[rev-vdW-DF2] GeBiSbSe4 [R3m], sheet, number of layers: 1: average nearest-neighbor distance = 2.806 Å, separation of the outermost nuclei along the surface normal = 10.61 Å, length of lattice vector a = 4.028 Å
[GGA-PBEsol] YB2, (11-20) film, about 12 Å thick, with Lu for the outermost Y: average nearest-neighbor distance = 2.060 Å, separation of the outermost nuclei along the surface normal = 9.908 Å, nearest-neighbour separation between a substitutional atom and the host film = 2.689 Å
[GGA-PBEsol] chalcopyrite CuAlSe2 [I-42d], (110) surface, 5.9 Å film: average nearest-neighbor distance = 2.358 Å, z_max − z_min of the slab's atomic positions = 4.580 Å, shortest interatomic distance = 2.324 Å
[r2SCAN meta-GGA] molybdenum [Im-3m], (110) face, 6.6-Å-thick slab: average nearest-neighbor distance = 2.661 Å, z_max − z_min of the slab's atomic positions = 4.289 Å, shortest interatomic distance = 2.661 Å
[GGA-PBE] ordered Ga0.8Al0.2P [Imm2], (010) face, 9.7-Å-thick slab: average nearest-neighbor distance = 2.363 Å, z_max − z_min of the slab's atomic positions = 8.200 Å, shortest interatomic distance = 2.342 Å
[GGA-PBE] gold sesquioxide [Fdd2], (010) face, 9.7-Å-thick slab: average nearest-neighbor distance = 1.990 Å, z_max − z_min of the slab's atomic positions = 8.500 Å, shortest interatomic distance = 1.962 Å
[GGA-PBE] TiMoC [P3m1], (11-20) face, 6.0-Å-thick slab: average nearest-neighbor distance = 2.050 Å, z_max − z_min of the slab's atomic positions = 4.540 Å, shortest interatomic distance = 1.978 Å
[GGA-PBE] Ti5Te4 [I4/m], (001) face, 5.6-Å-thick slab: average nearest-neighbor distance = 2.717 Å, z_max − z_min of the slab's atomic positions = 4.153 Å, shortest interatomic distance = 2.690 Å
[GGA-PBEsol] ordered Ga0.4Al0.6As0.2Sb0.8 [R3m], (11-20) face, 8.6-Å-thick slab: average nearest-neighbor distance = 2.589 Å, z_max − z_min of the slab's atomic positions = 7.240 Å, shortest interatomic distance = 2.430 Å
[GGA-PBEsol] fcc copper, (001) face, 7.1-Å-thick slab: average nearest-neighbor distance = 2.498 Å, z_max − z_min of the slab's atomic positions = 5.291 Å, shortest interatomic distance = 2.498 Å
[GGA-PBEsol] wurtzite cadmium monosulfide, (10-10) face, 10.7-Å-thick slab: average nearest-neighbor distance = 2.471 Å, z_max − z_min of the slab's atomic positions = 8.782 Å, shortest interatomic distance = 2.406 Å
[DFT-LDA] tetraindium triselenide [Pnnm], (110) face, 9.3-Å-thick slab: average nearest-neighbor distance = 2.698 Å, z_max − z_min of the slab's atomic positions = 8.893 Å, shortest interatomic distance = 2.597 Å
[GGA-PBEsol] NbWO4 [Cmmm], (010) face, 7.0-Å-thick slab: average nearest-neighbor distance = 1.948 Å, z_max − z_min of the slab's atomic positions = 6.880 Å, shortest interatomic distance = 1.883 Å
[GGA-PBEsol] YAuPb [F-43m], (110) surface, 7.1 Å film: average nearest-neighbor distance = 2.896 Å, z_max − z_min of the slab's atomic positions = 5.350 Å, shortest interatomic distance = 2.822 Å
[GGA-PBE] thallium hexachlorostannate [Fm-3m], (111) face, 11.9-Å-thick slab: average nearest-neighbor distance = 2.663 Å, z_max − z_min of the slab's atomic positions = 8.838 Å, shortest interatomic distance = 2.459 Å
[GGA-PBEsol] CoCuGeSi [Pmc2_1], (010) face, 17.2-Å-thick slab: average nearest-neighbor distance = 2.307 Å, z_max − z_min of the slab's atomic positions = 15.86 Å, shortest interatomic distance = 2.235 Å